{"compound": "CNTi2", "space_group": "P3m1, trigonal", "method": "PBEsol+DMFT", "largest lasting moment of a d shell in the paramagnet [μB]": 0.091, "largest instantaneous moment of a d shell [μB]": 1.503, "mass enhancement of the quasiparticles": 1.129}
{"compound": "MoNbW10", "space_group": "P-1, triclinic", "method": "HISS", "calculated band gap [eV]": 0.00}
{"compound": "MnFeSi8", "space_group": "Cmmm", "method": "DFT-PBEsol", "bulk modulus [GPa]": 150}
{"compound": "LiAgZnIn", "space_group": "F-43m", "method": "hybrid DFT (HSE06)", "formation energy [eV per atom]": -0.18}
{"compound": "Ti3ZnN", "space_group": "Pm-3m", "method": "HISS+SOC", "density of states within about 0.2 eV of the Fermi level [states/eV per atom]": 0.444}
{"compound": "CGa2Mn2Y", "space_group": "P4/mmm, tetragonal", "system": "under uniaxial strain of -2% in the [100] direction", "method": "MACE-MPA-0 (machine-learned potential)", "volume [Å³ per atom]": 14.2}
{"compound": "ordered Cd0.75Hg0.25Te", "space_group": "R3m, rhombohedral", "method": "hybrid DFT (HSE06)", "remark": "without LO-TO splitting", "highest zone-center phonon [cm⁻¹]": 155}
{"compound": "Mg2Pd3Zn", "space_group": "P4/mmm, tetragonal", "method": "HSE12", "calculated band gap [eV]": 0.00}
{"compound": "NiSi2Ti", "space_group": "Pmn21, orthorhombic", "method": "DFT (r2SCAN)", "density [g/cm³]": 5.268, "mean distance to the nearest neighbour [Å]": 2.404, "lattice constant a [Å]": 3.776, "lattice constant b [Å]": 5.489, "lattice constant c [Å]": 4.950, "mean distance from the Ti site to its 10 nearest neighbours [Å]": 2.699}
{"compound": "Al5P4Sb", "space_group": "Imm2", "method": "DFT (LDA)", "hole mass (harmonic mean over directions) [m_e]": 0.337}
{"compound": "ordered MgSe0.5Te0.5", "space_group": "P4/mmm, tetragonal", "method": "PET-MAD-S 1.6 (machine-learned potential)", "bulk modulus [GPa]": 54}
{"compound": "ordered In0.25Ga0.5Al0.25P", "space_group": "Amm2, orthorhombic", "method": "DFT (r2SCAN)", "calculated smallest direct gap [eV]": 1.734}
{"compound": "Pb2CdSn3Se6", "space_group": "C2/m", "method": "MACE-MPA-0 (machine-learned potential)", "volume [Å³ per atom]": 28.1}
{"compound": "Au2GaY2", "space_group": "Cmmm, orthorhombic", "method": "hybrid DFT (HSE06)", "density of states within about 0.2 eV of the Fermi level [states/eV per atom]": 0.440}
{"compound": "β-HfMo2O8", "space_group": "C2/c", "system": "-3% uniaxial strain along [100]", "method": "PET-OMat-S (machine-learned potential)", "lowest optical phonon at the zone centre (negative if imaginary) [cm⁻¹]": 81.93}
{"compound": "C3OTi4", "space_group": "Cmmm, orthorhombic", "method": "HISS", "calculated band gap [eV]": 0.00}